Computed values

1. dissociation of adsorbed CH3C(O)O into adsorbed CH2C(O)O and H on Ru(10-11): RPBE//rev-vdW-DF2 (remark: not checked against measurements) reaction energy (each species adsorbed separately) 0.47 eV
2. elementary step CHCHCHCH(CH)O* + O* → CHCHCHCH(C)O* + OH* on Mo(111): rev-vdW-DF2 (remark: not checked against measurements) reaction energy (each species adsorbed separately) -0.04 eV